First-principles data

N12-SX gives O substituting for N (next to 1 Ge and 3 Si) in SnGe2Si3N8 [R-3m] (1 in 16) a calculated largest Eg near the Fermi energy of 0.844 eV, a calculated HOMO-LUMO gap of 0.725 eV, a total spin moment ms of the cell of 0.999 μ_B and a maximum local spin moment of 0.371 μ_B.
RS-DDH predicts that H substituting for O (6-fold site) in CsNaTiO3 [Cmcm] (1 in 18) (remark: doubtful) has a calculated largest Eg near the Fermi energy of 3.535 eV.
DFT-HSE06 gives the (10-10) surface of La3AuGa3Ge2 [P-62m] (12.6 Å film) a work function of 2.6 eV.
DFT-r2SCAN predicts that ScAuCuGa [F-43m] has a cell parameter a of 6.367 angstrom.
N12 gives a neutral Fe-on-Mn antisite defect (8-fold site) in tetragonal Ni4FeMn5 [P4/m] (cell size N_atoms = 30) a total spin moment ms of the cell of 62.8 μ_B and a maximum local spin moment of 3.447 μ_B.
DFT-r2SCAN predicts that orthorhombic Ni2Pt3Co3(1 0 0) surface [Immm] (film thickness 9.1 Å) has a magnetic moment of 1.1 μ_B/atom.
DFT-r2SCAN gives tetragonal AgNiZr4(1 0 1) surface [P4/mcc] (film thickness 8.2 Å) a work function of 3.5 eV.
HSE12s predicts that tetragonal Al4CuNiRu2(1 0 0) surface [I4mm] (film thickness 8.0 Å) has a work function of 5.0 eV.
AM05 predicts that In substituting for Bi (7-fold site) in triclinic NbBiO4 (site fraction 1/4) (remark: doubtful: it includes the strain energy of another functional's geometry) has a ΔE_sub of -0.3 eV.
DFT-r2SCAN predicts that orthorhombic ZnBaO2(1 0 0) surface [Pnma] (film thickness 9.0 Å) has a γ_surf of 1.0 J/m^2.
HSE12s gives orthorhombic ZnBeS2(0 1 0) surface [Pmn2_1] (film thickness 21.7 Å) (remark: doubtful: it includes the strain energy of another functional's geometry) a γ_surf of 0.6 J/m^2.
Stillinger-Weber (force field) gives rhombohedral HgCd3S2Se2 [R3m] a V/N of 26 A^3/atom.
BEEF-vdW gives the (101) surface of Nb5Mo4 [I4/mmm] (12.1 Å film) a DOS near EF (about ±0.2 eV) of 0.916 states/eV per atom.
TM gives a neutral Ga-site vacancy (next to 3 As and 1 Sb) in trigonal Ga6P2AsSb3 [P3m1] (vs. pure elements, 36 atoms/cell) (remark: doubtful: it includes the strain energy of another functional's geometry) a formation energy of 2.4 eV.
DFT-HSE06 gives Ni substituting for In in monoclinic NbInO4 [P2/c] (site fraction 1/4) a cell parameter a of 4.769 angstrom, a b-axis lattice constant of 5.741 angstrom, a lattice constant c of 5.108 angstrom, a mean dopant-site bond length (CN = 6) of 2.040 angstrom and a ΔV_atom/V_atom of -2.975 %.
PBEsol+SOC predicts that tetragonal Ni2Co4Ru [I4mm] has a magnetic moment of 1.0 μ_B/atom.